Calculations on Ba3B2As4 (P2_12_12_1, No. 19) (-2% biaxial strain in the (010) plane) with HSE06@PBE yield a calculated energy band gap of 1.7 eV. Calculations on the Mn-Fe-Cd compound Mn3Fe3Cd2 (P-6m2, No. 187) with DFT-LDA yield an E_f of 0.4 eV per atom. With DFT-LDA, we obtain for B27 TiSi (-2.4% uniaxial strain along [010]) an electronic density of states near the Fermi level (within about 0.2 eV) of 0.348 states/eV per atom. With MACE-MPA-0 (machine-learned potential), we obtain for tungsten vanadium oxide (WVO4) (Cmmm, No. 65) (+1% biaxial strain in the (010) plane, other dimensions held) (remark: doubtful: it relaxed to a cell whose proportions differ from the given one's by over 8%) an energy relative to the unstrained structure of 3.605 meV atom⁻¹ and an avg. in-plane stress (+ = tension) of 4.886 GPa. With DFT (PBEsol), we obtain for BAlAsSb (R3m, No. 160) (remark: without LO-TO splitting) an ω_max(Γ) of 601 cm⁻¹. With DFT-LDA, we obtain for lithium iron silicide (LiFeSi2) (Cmcm, No. 63) a cell volume per atom of 13 A^3/atom. With SevenNet-l3i5 (machine-learned potential), we obtain for the Ir-Rh-Ni-Al compound IrRh2NiAl4 (Pmm2, No. 25) a K0 of 205 GPa. With PET-OMAD-S (machine-learned potential), we obtain for titanium tin sulfide (TiSnS4) (Imma, No. 74) (-4.5% biaxial strain in the (001) plane) an energy relative to the unstrained structure of 24.52 meV atom⁻¹ and an avg. in-plane stress (+ = tension) of -4.567 GPa. Calculations on ZrHfO4 (I-4m2) with optB88-vdW yield a calculated energy band gap of 4.2 eV. With DFT (PBE), we obtain for GeSi3O8 (P2/m, No. 10) a K0 of 251 GPa. Calculations on AgGaSeS (I2_12_12_1, No. 24) with r2SCAN meta-GGA yield an E_f of -0.6 eV per atom. With DFT (PBEsol), we obtain for Ru (Fm-3m) a unit-cell edge length a of 3.768 Å, a volumetric mass density of 12.55 g/cm^3 and an average nearest-neighbor distance ⟨dNN⟩ of 2.664 Å. Experiment gives Ru (hcp, P63/mmc) a density of 12.41 g/cm³ (298 K, uncertain). With r2SCAN meta-GGA, we obtain for niobium molybdenum nitride (Nb5MoN6) (Amm2, No. 38) an electronic density of states near the Fermi level (within about 0.4 eV) of 0.185 states/eV per atom. Calculations on the Cu-Au-Bi compound Cu2AuBi (F-43m, No. 216) with DFT (PBEsol) yield a volumetric mass density of 12.66 g/cm^3, an average nearest-neighbor distance ⟨dNN⟩ of 2.831 Å, a unit-cell edge length a of 6.539 Å and an avg. NN distance at the Bi site (8 neighbors) of 2.831 Å. Calculations on monoclinic LaTaO4 with HSE06@PBE yield a calculated energy band gap of 5.3 eV. Calculations on osmium ruthenium phosphide (OsRu3P8) (C2/m, No. 12) with PET-OMat-S (machine-learned potential) yield a cell volume per atom of 15 A^3/atom.